Calculated properties

## CaMg$_{2}$CdTeSe$_{3}$ (Immm)
GGA-PBEsol results
electron band mass: 0.30 m_0

## rhombohedral CrCl$_{3}$, atomically thin sheet, thickness 1 layer
mBEEF results
net magnetic moment μ: 0.75 μB per atom

## Pb3SeTe2 (Immm), (001) surface, 6.7 Å film
MGGAC results
electron work function: 4.81 eV

## BaRh$_{6}$Ge$_{4}$ (P$\bar{6}$m2), neutral V$_{Rh}$ center (12-fold site), cell size N$_{atoms}$ = 33
r2SCAN+SOC results
density of states N(E) averaged over approximately E$_{F}$ ± 0.4 eV: 0.390 states/eV per atom

## Co$_{2}$Pt$_{3}$ (I4/mmm), (110) face, 3.8 Å thick film
GGA-PBEsol results
net magnetic moment μ: 1.09 μB per atom

## La$_{3}$CuO$_{6}$ (P2/m), (110) face, 12.6 Å thick film
HSE06 hybrid DFT results
γ$_{surf}$: 0.71 J m⁻²

## layered LiMoO2 (R-3m), (10-10) surface, 5.6 Å film
r2SCAN meta-GGA results
calculated E$_{gap}$: 0.00 eV

## Pd$_{2}$OCl$_{2}$ (I4$_{1}$/amd), neutral V$_{Pd}$ center, cell size N$_{atoms}$ = 30
r2SCAN meta-GGA results
M$_{tot}$ per cell: 2 μB
maximum atom-resolved spin moment: 0.327 μB